DFT results

Si (#227), substitutional Ru on the Si site at the interstitial-type Frank partial dislocation, Burgers vector 1/3⟨111⟩, line along ⟨110⟩, fault plane (111), core structure: 5/7 ring, with every atom fourfold, one defect per 15.4 Å of line by dielectric-dependent r²SCAN hybrid on r²SCAN geometries (remark: the same calculation in r2SCAN missed its lab check) -> defect–dislocation binding energy for q = 0, positive for attraction 1.04 eV